Computed values

DFT-r2SCAN run on HfGeBr6 (space group R3, No. 146) finished: net magnetic moment μ = 0.0 Bohr magnetons per atom
DFT-r2SCAN run on Ta2MoO6 (space group P42/mnm, No. 136) finished: net magnetic moment μ = 0.3 Bohr magnetons per atom
DFT-PBEsol run on Li2Au2SnSb (space group P-4m2, No. 115) finished: net magnetic moment μ = 0.0 Bohr magnetons per atom
B3LYP run on SnGe3Se4 (space group R3, No. 146) finished: net magnetic moment μ = 0.0 Bohr magnetons per atom
DFT-r2SCAN run on RhGa6 (space group Ccce, No. 68) finished: net magnetic moment μ = 0.0 Bohr magnetons per atom
DFT-r2SCAN run on Hf3RuOs2 (space group P-3m1, No. 164) finished: net magnetic moment μ = 0.0 Bohr magnetons per atom
r²SCAN+rVV10 run on CsAlTiO4 (space group Pna21) finished: net magnetic moment μ = 0.0 Bohr magnetons per atom
DFT-HSE06 run on LiMoO2 (space group F-43m, No. 216) finished: net magnetic moment μ = 0.0 Bohr magnetons per atom